- InGaZnO₄ (amorphous), O atom (bonded to 1 In and 2 Ga; 3.44 Å from the defect) at an O vacancy holding one H (charge +1; as H on metal; the missing O was bonded to 3 In and 1 Zn; nearest metals Zn at 1.8 Å, In at 2.2 Å, In at 2.3 Å, In at 2.5 Å and Zn at 3.0 Å): HSE06 on r2SCAN geometries (remark: such values missed their lab check; a learned potential made the glass) ¹⁷O quadrupole coupling constant (C_Q) 4.63 MHz